DFT results

Within r2SCAN+rVV10, NF$_3$·HF in Cm (spin-unpolarized) is found to have a volume of 12 Å³/atom.
Mn3Al in I4/mmm was studied in r²SCAN, where its density equals 5.94 g/cm³, its energy above competing phases equals -24 meV/atom, its cohesive energy equals 3.51 eV/atom and its states at Fermi level equals 0.54 per eV per atom.
BiIn$_2$S$_4$ (bismuth indium sulfide) in P4/nnc (wavelength: 355, thickness: 2000, diameter: 80, bias: 5, gap: HSE06, bands: semilocal) was studied in AMSET (on r2SCAN's bands), where its mobility of electrons in the photodiode equals 5.1 cm²/(V s) and its mobility of holes in the photodiode equals 3.5 cm²/(V s).
GaMo$_4$Se$_4$S$_4$ in F$\bar{4}$3m was studied in r²SCAN, where its formation energy equals -0.8 eV/atom.